Calculated properties

Si0.5Ge0.5(100)-(2×1) slab whose dimer atoms each carry one H, C atom (in C12H15Ru; bonded to H and 2 C; one of 3 alike) of reacted (benzene)(1,3-cyclohexadiene)ruthenium (turned into C12H15Ru (with H from the slab, on Si)), θ = 0.82 nm⁻² | PBEsol ΔSCF on r²SCAN+rVV10 geometries (remark: not checked against measurements; one random arrangement of the alloy; other products may be lower; less sure, as electrons probably drifted into a level that the hole pulls down) | core-level C 1s binding-energy shift (relative to C bonded to H, 2 C and Ru in gaseous Ru(C6H6)(chd), a mean over 6 such atoms): -0.97 eV
Ru(0001)-(2×2) with 0.25 ML of O in hcp sites, C atom (bonded to H and 2 C, and to Ru of the surface; C-C 1.45 to 1.53 Å, C-surface Ru 2.18 Å; one of 2 alike) of intact adsorbed CpH, θ = 0.99 nm⁻² | RPBE ΔSCF on r²SCAN+rVV10 geometries (remark: not checked against measurements; a bond of the surface opens) | core-level C 1s binding-energy shift (relative to C bonded to H and 2 C in gaseous CpH, a mean over 2 such atoms, after adding the adsorbate-free surface's work function): -1.53 eV
bare α-Al2O3(0001), C atom (bonded to 3 H and N; C-N 1.45 Å; one of 8 alike) of intact adsorbed Ta(NMe2)5, coverage 0.73 per nm² | HSE06 ΔSCF on r²SCAN+rVV10 geometries (remark: not checked against measurements; partly dissociated, with a bond stretched by over 18%; at best metastable, as a reacted form is lower) | core-level C 1s binding-energy shift relative to C bonded to 3 H and N in gaseous Ta(NMe2)5: -0.01 eV
adsorbate-free Ir (111) facet, C atom (in C7H9Ru; bonded to H, 2 C and Ru; one of 4 alike) of the adsorbed product of the step Ru(EtCp)2 → Ru(EtCp)* + EtCp*, θ = 0.98 nm⁻² | r²SCAN ΔSCF on r²SCAN+rVV10 geometries (remark: not checked against measurements; the product may have lower forms) | core-level C 1s binding-energy shift (relative to C bonded to H, 2 C and Ru in gaseous Ru(EtCp)2, the lower in binding energy of 2 such, after adding the adsorbate-free surface's work function): 0.19 eV | initial-state part of the C 1s shift (relative to C bonded to H, 2 C and Ru in gaseous Ru(EtCp)2, the lower in binding energy of 2 such, after adding the adsorbate-free surface's work function): 2.23 eV | final-state (screening) part of the C 1s shift (relative to C bonded to H, 2 C and Ru in gaseous Ru(EtCp)2, the lower in binding energy of 2 such, after adding the adsorbate-free surface's work function): -2.04 eV
hydroxylated bixbyite Y2O3(111), with 3.1 bridging OH per nm², C atom (in C6H6N; bonded to H and 2 C; C-C 1.39 to 1.40 Å) of the adsorbed product of the step OH* + aniline → NHPh* + H2O, coverage 0.52 per nm² | PBEsol ΔSCF on r²SCAN+rVV10 geometries (remark: not checked against measurements; the product may have lower forms) | core-level C 1s binding-energy shift (relative to C bonded to H and 2 C in gaseous aniline, C-C 1.39 to 1.40 Å): -1.53 eV
bare (100)-oriented germanium surface with asymmetric dimers in a primitive (2×2) pattern, C atom (bonded to 2 H and C, and to Ge of the surface; one of 2 alike) of intact adsorbed C2H4, θ = 0.78 nm⁻² | PBEsol ΔSCF on r²SCAN+rVV10 geometries (remark: not checked against measurements) | C 1s core-electron binding energy shift (ΔCEBE) relative to C bound to 2 H and C in an isolated C2H4 molecule: -2.31 eV
adsorbate-free Rh (111) facet, C atom (in C6H14NSi; bonded to H, N and 2 C; one of 2 alike) of reacted SiH3(NiPr2) (split into C6H14NSi (on Rh) and 3 × H (on Rh)), θ = 1.01 nm⁻² | PBEsol ΔSCF on r²SCAN+rVV10 geometries (remark: not checked against measurements; other products may be lower; the hole is probably overscreened in this small cell; a charge-transfer final state, so the main line may lie higher) | core-level C 1s binding-energy shift (relative to C bonded to H, N and 2 C in gaseous SiH3(NiPr2), after adding the adsorbate-free surface's work function): -0.31 eV
amorphous SiO2 surface at a coverage of 4.1 OH per nm², C atom (in a molecule with no bond to the surface; bonded to 3 H and C; one of 2 alike) of intact adsorbed iPrOH, θ = 0.69 nm⁻² | r²SCAN ΔSCF on r²SCAN+rVV10 geometries (remark: not checked against measurements; one small patch, and a learned potential made the glass; the surface is metastable, as it has a lower form) | carbon 1s binding-energy shift relative to gas-phase (CH3)2CHOH C bonded to 3 H and C, averaged over 2 such atoms: -0.52 eV | initial-state part of the C 1s shift (relative to C bonded to 3 H and C in gaseous iPrOH, a mean over 2 such atoms): 0.32 eV | final-state (screening) part of the C 1s shift (relative to C bonded to 3 H and C in gaseous iPrOH, a mean over 2 such atoms): -0.84 eV
hydroxylated anatase TiO2(001), with 4.7 terminal OH per nm², C atom (in C3H9O3Ti; bonded to 3 H and O; one of 3 alike) of the adsorbed product of the step O-H* + Ti(OMe)4 → O-Ti(OMe)3* + MeOH, coverage 0.78 per nm² | HSE06 ΔSCF on r²SCAN+rVV10 geometries (remark: not checked against measurements; the real surface's full reconstruction is left out; the product may have lower forms) | core-level C 1s binding-energy shift (relative to C bonded to 3 H and O in gaseous Ti(OMe)4): -0.17 eV
fluorinated (-111) facet of m-HfO2 (θ_F = 18.3 nm⁻²), C atom (bonded to 3 H and N; C-N 1.45 Å; one of 9 alike) of intact adsorbed Ta(NMe2)5, θ = 0.76 nm⁻² | HSE06 ΔSCF on r²SCAN+rVV10 geometries (remark: not checked against measurements; the surface is metastable, as it has a lower form; a bond of the surface opens) | core-level C 1s binding-energy shift relative to C bonded to 3 H and N in gaseous Ta(NMe2)5: 2.96 eV
hydroxylated monoclinic ZrO2(-111), with 4.5 bridging OH per nm², C atom (in C9H24N3Zr; bonded to 3 H and N; one of 3 alike) of the adsorbed product of the step O-H* + Zr(NEtMe)4 → O-Zr(NEtMe)3* + HNEtMe, coverage 0.75 per nm² | PBEsol ΔSCF on r²SCAN+rVV10 geometries (remark: not checked against measurements; the product may have lower forms) | C 1s core-level binding-energy shift relative to C bonded to 3 H and N in gaseous Zr(NEtMe)4, averaged over 4 such atoms: -0.85 eV
bare (100)-oriented silicon surface with asymmetric dimers in a primitive (2×2) pattern, C atom (bonded to N and 2 C; one of 2 alike) of intact adsorbed benzotriazole, θ = 0.85 nm⁻² | r²SCAN ΔSCF on r²SCAN+rVV10 geometries (remark: not checked against measurements; less sure, as electrons probably drifted into a level that the hole pulls down) | core-level C 1s binding-energy shift (relative to C bonded to N and 2 C in gaseous benzotriazole, a mean over 2 such atoms): -0.47 eV | final-state (screening) part of the C 1s shift (relative to C bonded to N and 2 C in gaseous benzotriazole, a mean over 2 such atoms): -2.28 eV
bare 4H-SiC(11-20), C atom (bonded to 3 H and C) of intact adsorbed EtOH, coverage 0.93 per nm² | r²SCAN ΔSCF on r²SCAN+rVV10 geometries (remark: not checked against measurements; at best metastable, as a reacted form is lower) | ΔBE(C 1s) relative to the C bonded to 3 H and C in gaseous C2H5OH: 0.20 eV | initial-state part of the C 1s shift (relative to C bonded to 3 H and C in gaseous EtOH): 1.52 eV | final-state (screening) part of the C 1s shift (relative to C bonded to 3 H and C in gaseous EtOH): -1.32 eV
amorphous Ta2O5 surface at a coverage of 4.7 OH per nm², C atom (in C8H26HfN4; bonded to 3 H and N; C-N 1.45 Å; one of 7 alike) of reacted Hf(NMe2)4 (turned into C8H26HfN4 (with H2 from the slab, on O)), θ = 0.79 nm⁻² | HSE06 ΔSCF on r²SCAN+rVV10 geometries (remark: not checked against measurements; one small patch, and a learned potential made the glass; the surface is metastable, as it has a lower form; other products may be lower) | C 1s core-level shift (CLS) vs. C bonded to 3 H and N in gas-phase TDMAH, averaged over 8 such atoms: -0.06 eV
diamond(111), with one H on each top C atom, C atom (in C3H9Si; bonded to 3 H and Si; one of 3 alike) of the adsorbed product of the step C-H* + SiMe3(NMe2) → C-SiMe3* + HNMe2, θ = 1.14 nm⁻² | HSE06 ΔSCF on r²SCAN+rVV10 geometries (remark: not checked against measurements; the product may have lower forms) | C 1s CLS (reference: C bonded to 3 H and 1 Si in gaseous TMSDMA): -1.34 eV
bare NiSi (010) substrate (Pnma axes, b < a, c), C atom (in C6H7; bonded to H and 2 C, and to Ni of the surface; one of 3 alike) of reacted Pt(MeCp)Me3 (split into C2H6Pt (on Ni and Si), C6H7 (on Ni and Si) and CH3 (on Si)), θ = 0.89 nm⁻² | r²SCAN ΔSCF on r²SCAN+rVV10 geometries (remark: not checked against measurements; the thin slab distorts; the surface is metastable, as it has a lower form; other products may be lower) | core-level C 1s binding-energy shift (relative to C bonded to H, 2 C and Pt in gaseous Pt(MeCp)Me3, a weighted mean over 4 such atoms, after adding the adsorbate-free surface's work function): -1.04 eV | initial-state part of the C 1s shift (relative to C bonded to H, 2 C and Pt in gaseous Pt(MeCp)Me3, a weighted mean over 4 such atoms, after adding the adsorbate-free surface's work function): 1.16 eV | final-state (screening) part of the C 1s shift (relative to C bonded to H, 2 C and Pt in gaseous Pt(MeCp)Me3, a weighted mean over 4 such atoms, after adding the adsorbate-free surface's work function): -2.20 eV